DFT results

r2SCAN run on Au2Cu3Pd3 [Cmmm, orthorhombic] finished: lattice parameter a = 7.458 Å, b-axis lattice constant = 7.843 Å, unit-cell parameter c = 3.940 Å, density ρ = 13.03 g/cm3, avg. NN distance rNN = 2.663 Å, shortest Cu–neighbor distance in the first coordination shell = 2.618 Å
PET-OMAD-S (machine-learned potential) run on MgScS2 [R-3m] finished: formation energy = -1.67 eV per atom
HSE06+D3(BJ) run on AgF12Sb2 [P-1, triclinic], -1.6% isotropic strain within the (001) plane finished: computed band gap Eg = 0.00 eV
PBEsol+U run on Ca2O4V [I-42d, tetragonal], AFM stacking of FM (001) layers (remark: doubtful: it includes the strain energy of another functional's geometry) finished: energy relative to the solution obtained from ferromagnetic initial spins = -5.64 meV per V atom